Computed values

- the 180° domain wall on (10-10) in wurtzite BN, the zigzag inversion boundary IDB*: RPA@r2SCAN on r2SCAN+rVV10 geometries (remark: not checked against measurements; the path didn't fully converge; in a short cell, with convergence untested) activation energy per unit area for moving the entire domain wall one step 1722.0 mJ/m²
- (110) 180° DW in the tetragonal phase of PbTiO3: LDA on r2SCAN+rVV10 geometries (remark: not checked against measurements; may not be converged with the cell's length) activation energy per unit area for moving the entire domain wall one step 126.7 mJ/m²